Simulation summary

When MnGeF$_4$ (space group C2/c, #15) is calculated with PBE0, the maximum site-projected spin moment is 4.430 Bohr magnetons. When VGaF$_3$ (space group Pm$\bar{3}$m, #221) ((001)-plane biaxial strain: +2%) is calculated with r²SCAN, the maximum site-projected spin moment is 2.371 Bohr magnetons, the ΔE vs. the undeformed cell is 6.254 meV/atom and the average of the two in-plane principal stresses (tension taken as positive) is 3.433 GPa. When cubic perovskite SrFeO$_3$ (space group Pm$\bar{3}$m, #221) (↑↑↓ spin order) is calculated with r²SCAN, the maximum site-projected spin moment is 3.177 Bohr magnetons and the total energy with respect to the ferromagnetically initialised state is 242.9 meV per Fe atom. In the lab, SrFeO3 (cubic perovskite, Pm-3m) shows an ordered moment of 2.7 μB (for Fe, 77 K, stoichiometric, helical order). When Nb3VO6 (space group P6322) is calculated with HSE, the maximum site-projected spin moment is 1.970 Bohr magnetons. When C14H24CoN2O15As4 (space group C2/c) is calculated with optB88-vdW+U, the maximum site-projected spin moment is 2.771 Bohr magnetons. We ran r²SCAN on BaNiTe$_2$O$_8$ (space group R$\bar{3}$, #148) (parallel magnetic moments) and found that its maximum site-projected spin moment is 1.623 Bohr magnetons. We ran LDA+U on UNCl (space group P4/nmm, #129) (+2% uniaxial deformation along [001]) and found that its maximum site-projected spin moment is 1.995 Bohr magnetons. When FePd$_2$Cu (space group I4/mmm, #139) (two-up, two-down spin sequence) is calculated with r²SCAN, the maximum site-projected spin moment is 3.476 Bohr magnetons and the total energy with respect to the ferromagnetically initialised state is 90.89 meV per Fe atom. We ran HSEsol on Cs$_2$NaVClF$_5$ (space group I4mm, #107) (AFM stacking of FM (110) layers) and found that its maximum site-projected spin moment is 1.863 Bohr magnetons. We ran r²SCAN on Ag$_2$FeV$_3$O$_{10}$ (space group Pm, #6) and found that its maximum site-projected spin moment is 3.970 Bohr magnetons. When Mg$_2$V$_3$O$_8$ (space group C2/m, #12) is calculated with vdW-DF2, the maximum site-projected spin moment is 0.894 Bohr magnetons. We ran HSE on MnIr$_3$O$_8$ (space group R$\bar{3}$m, #166) (+1% uniaxial deformation along [11$\bar{2}$0]) (remark: doubtful: the cells may be in different spin or electronic states, so their differences needn't come from the stated change) and found that its maximum site-projected spin moment is 3.407 Bohr magnetons.